At the DFT (r2SCAN) level, Er2RuSn2SiTe [P4/nmm] shows a density of 8.32 g/cc, a formation energy with respect to competing phases of 78 meV atom⁻¹ and a DOS(E$_F$) of 0.37 per eV per atom.
According to DFT (r2SCAN), La$_3$Ta$_3$N$_8$ (lanthanum tantalum nitride) [No. 123] has a density of 8.98 g/cc, an energy of cohesion of 6.85 eV atom⁻¹ and a DOS(E$_F$) of 0.039 per eV per atom.
At the rev-vdW-DF2 level, Si$_{15}$As$_{16}$P$_2$S$_{15}$ [No. 1] shows an atomic volume of 22.9 Å^3/atom.
According to r²SCAN+rVV10, NaOH·H$_2$O [No. 61] has an exfoliation energy of 22.3 meV/Å^2.